PET-OMAD, Reuss's bound at 300 K (on a structure that the potential relaxed and DFT didn't) gives orthorhombic indium vanadate a Reuss bulk modulus at 300 K from a machine-learning interatomic potential of 75 GPa. Experimentally, InVO4 (Cmcm) has a bulk modulus of 69 GPa (CrVO4-type). a learned potential, Reuss's bound at 300 K, on a structure that the potential relaxed and DFT didn't predicts that Ca4FeO5 in R-3m has a Reuss bulk modulus at 300 K from a machine-learning interatomic potential of 120.8 GPa. PET-OMat, Reuss's bound at 300 K (on a structure that the potential relaxed and DFT didn't) gives tetragonal RbCrF3 perovskite a Reuss bulk modulus at 300 K from a machine-learning interatomic potential of 30 GPa. PET-OMat, Reuss's bound at 300 K, on a structure that the potential relaxed and DFT didn't predicts that Na13Ca2U2P3 in R-3m has a Reuss bulk modulus at 300 K from a machine-learning interatomic potential of 9.6 GPa. PET-OMat, Reuss's bound at 300 K (on a structure that the potential relaxed and DFT didn't) gives CrAsO4 in Cmmm a Reuss bulk modulus at 300 K from a machine-learning interatomic potential of 182 GPa. PET-OMat, Reuss's bound at 300 K (on a structure that the potential relaxed and DFT didn't) gives CsUSbO6 in Imma a Reuss bulk modulus at 300 K from a machine-learning interatomic potential of 83 GPa. a learned potential, Reuss's bound at 300 K, on a structure that the potential relaxed and DFT didn't gives MgSn2F6 in C2/c a Reuss bulk modulus at 300 K from a machine-learning interatomic potential of 10.5 GPa. PET-OMAD, Reuss's bound at 300 K (on a structure that the potential relaxed and DFT didn't) predicts that TiVB4 in P6/mmm has a Reuss bulk modulus at 300 K from a machine-learning interatomic potential of 231 GPa. PET-OMat, Reuss's bound at 300 K (on a structure that the potential relaxed and DFT didn't) predicts that Rb2NaGdCl6 in P21/c has a Reuss bulk modulus at 300 K from a machine-learning interatomic potential of 15 GPa. PET-OMat, Reuss's bound at 300 K (on a structure that the potential relaxed and DFT didn't) predicts that CrReO4F2 in P1 has a Reuss bulk modulus at 300 K from a machine-learning interatomic potential of 39 GPa. PET-OMat, Reuss's bound at 300 K (on a structure that the potential relaxed and DFT didn't) predicts that CrBO3 in R-3c has a Reuss bulk modulus at 300 K from a machine-learning interatomic potential of 192 GPa. PET-OMAD, Reuss's bound at 300 K (on a structure that the potential relaxed and DFT didn't) predicts that Cs2LiScBr6 in Fm-3m has a Reuss bulk modulus at 300 K from a machine-learning interatomic potential of 16 GPa. a learned potential, Reuss's bound at 300 K, on a structure that the potential relaxed and DFT didn't predicts that CdMnOF2 in Cc has a Reuss bulk modulus at 300 K from a machine-learning interatomic potential of 79.7 GPa. a learned potential, Reuss's bound at 300 K, on a structure that the potential relaxed and DFT didn't predicts that GdNiZnGa3 in Cmcm has a Reuss bulk modulus at 300 K from a machine-learning interatomic potential of 89.9 GPa. a learned potential, Reuss's bound at 300 K, on a structure that the potential relaxed and DFT didn't predicts that silicon diphosphide in Pmc21 has a Reuss bulk modulus at 300 K from a machine-learning interatomic potential of 24 GPa. When SiP2 (phase not stated) is measured, the bulk modulus is 128.4 GPa (298 K). a learned potential, Reuss's bound at 300 K, on a structure that the potential relaxed and DFT didn't gives Ce2Ir2O7 in Fd-3m a Reuss bulk modulus at 300 K from a machine-learning interatomic potential of 193.6 GPa. a learned potential, Reuss's bound at 300 K, on a structure that the potential relaxed and DFT didn't gives CuCrO2 in R-3m a Reuss bulk modulus at 300 K from a machine-learning interatomic potential of 158.6 GPa. Experiment gives CuCrO2 (R-3m) a bulk modulus of 156 GPa (delafossite, rhombohedral, powder, high-pressure XRD).